[DFT-r2SCAN] Sn3As4 (P-43m), at 2 GPa: lattice constant a = 5.735 Å, theoretical density = 5.773 g/cm3, mean nearest-neighbour distance = 2.630 Å, minimum first-shell distance around Sn = 2.630 Å, longest Sn–neighbour distance in the first coordination sphere = 2.630 Å, ΔV/V = -4.186 %
[PET-OMat-S (machine-learned potential)] Ta3VIr2 (Fmm2) (remark: without LO-TO splitting): highest Γ-point phonon frequency = 252 cm^-1
[DFT-r2SCAN] TaPtCoZn (F-43m) (remark: not the ground state): lowest optical-branch frequency at the BZ center (negative for an imaginary mode) = 151.5 cm^-1
[PET-OMat-S (machine-learned potential)] IrNi3Au6Al2 (P3m1) (remark: without LO-TO splitting): highest Γ-point phonon frequency = 318 cm^-1
[DFT-HSE06] TiMo2Si3C6 (P3m1) (remark: doubtful: the average over energy may be far from the value at the Fermi level itself, and can even change the other way): DOS near E_F (about ±0.4 eV) = 0.243 states/eV per atom
[DFT (LDA)] ordered CdS0.5Se0.5 (#156), [11-20], [1-100] shear strain component = +2.25%: directionally averaged hole effective mass (harmonic mean) = 0.205 mₑ
[HISS] Heusler MnCo2Ge, under biaxial strain of -1% in the (111) plane: DOS near E_F (about ±0.2 eV) = 0.403 states/eV per atom, electron spin polarization in an energy window around E_F = -53.05 %, maximum site-projected spin moment = 4.174 μB; vs lab value: unstrained MnCo2Ge (L21, Fm-3m): ordered moment 3.6 μB (for Mn)
[HSEsol] ordered Sn2HgS1.5Te1.5 (#6): calculated E_gap = 0.8 eV
[DFT-HSE06] Si3Ge4 (#12), at p = 2 GPa: calculated minimum vertical band gap = 1.550 eV
[r2SCAN+SOC] CsScS2 (#194), at p = 2 GPa: directionally averaged hole effective mass (harmonic mean) = 0.664 mₑ
[SevenNet-l3i5 (machine-learned potential)] Au2Ag3 (#166): enthalpy of formation = 0.0 eV atom⁻¹
[optPBE-vdW] GdCoAl2 (Cmmm): DOS near E_F (about ±0.2 eV) = 0.736 states/eV per atom, electron spin polarization in an energy window around E_F = 0.36 %, maximum site-projected spin moment = 6.796 μB
[r2SCAN+rVV10] ordered W0.5Mo0.5Se0.75Te1.25 (#8), at p = 8 GPa: V/N = 21 A^3/atom
[DFT-HSE06] Sc2FeAl4Ge2 (#139): enthalpy of formation = -0.4 eV atom⁻¹
[DFT-PBEsol] TaNb2Cr4Mo (Pmmm): enthalpy of formation = 0.1 eV atom⁻¹
[DFT-r2SCAN] Cd2MnO3 (#164): DOS near E_F (about ±0.2 eV) = 0.192 states/eV per atom, electron spin polarization in an energy window around E_F = 94.33 %, maximum site-projected spin moment = 4.494 μB
[DFT-PBEsol] HfS2, free-standing 2D crystal: electron effective mass = 0.40 mₑ
[DFT (LDA)] Cu2O (#136): DOS near E_F (about ±0.2 eV) = 0.109 states/eV per atom
[rVV10] InSbSe2 (R3m) (remark: without LO-TO splitting): highest Γ-point phonon frequency = 158 cm^-1
[r2SCAN+D3(BJ)] C2HgN2 (#122), at p = 2 GPa: calculated E_gap = 4.8 eV
[GAM] MnAlSn (#129), ↑↑↓↓: maximum site-projected spin moment = 3.247 μB
[HSE06+D3(BJ)] NbS2 (R-3m): DOS near E_F (about ±0.2 eV) = 0.463 states/eV per atom, mean Fermi speed = 5.550 10⁵ m/s
[DFT-PBEsol] Ca3Cd2As4 (#12): enthalpy of formation = -0.8 eV atom⁻¹
[DFT-PBEsol] Ga4Al2AsSb5 (#5), under biaxial strain of +1% in the (001) plane: directionally averaged hole effective mass (harmonic mean) = 0.060 mₑ, strain energy = 1.592 meV atom⁻¹, ⟨σ_∥⟩ (tension positive) = 1.007 GPa